Simulation summary

The etch step (*O)(*Si)(*SiCl)SiCl + Cl2(g) → (*O)(*Si)SiCl2 + *SiCl2 (Cl2 breaking the Si-Si dimer bond; O inserted in one of its back bonds) on Si(100)-(2×1), with one Cl on each dimer atom (1.18 nm² cell) was studied in HSE06-D3(BJ)//r2SCAN+rVV10 (remark: not checked against measurements), where its adsorption energy before reaction (negative if bound) equals -0.21 eV. The etch step (*O)SiF3 + CH2F2(g) → *OCH2F + SiF4(g) (CH2F2 breaking the last Si-O back bond; once the site has reacted with 2 HF) on single-silanol-terminated (101) surface of α-cristobalite SiO$_{2}$ with a hydroxyl density of 4.9 nm⁻² (1.63 nm² cell) was studied in HSE06-D3(BJ)//r2SCAN+rVV10 with a CCSD(T) cluster correction (remark: not checked against measurements), where its adsorption energy before reaction (negative if bound) equals -0.33 eV, its reaction energy (from the separated reactants to the separated products) equals -0.01 eV, its reaction energy (from the separated reactants to the adsorbed products, before desorption) equals -0.43 eV and its desorption energy of the gaseous product equals 0.42 eV. The etch step (*Ge)(*GeH)(*Si)SiH + HF(g) → (*Ge)(*Si)SiHF + *GeH2 (HF breaking the Si-Ge dimer bond) on Si$_{0.5}$Ge$_{0.5}$(100)(2×1) with one H per dimer atom (at a site where one Si atom starts bonded to H at 1.49, Si at 2.36, Ge at 2.40, Ge at 2.45 Å, 1.22 nm² cell) was studied in ωB97M-V//r2SCAN+rVV10 (remark: not checked against measurements; one random arrangement of the alloy), where its adsorption energy before reaction (negative if bound) equals -0.21 eV and its reaction energy (from the separated reactants to the product) equals -1.22 eV. The reaction SiH2Cl2(g) → SiH2Cl* + Cl* (dissociative adsorption) at two bonded surface atoms (bare Ge and bare Ge) on otherwise hydrogen-terminated Ge(110) surface (1.36 nm² cell) was studied in HSE06-D3(BJ)//r2SCAN+rVV10 with a ωB97M-V cluster correction (remark: not checked against measurements), where its adsorption energy before reaction (negative if bound) equals -0.48 eV and its reaction energy (from the separated reactants to the product) equals -1.70 eV.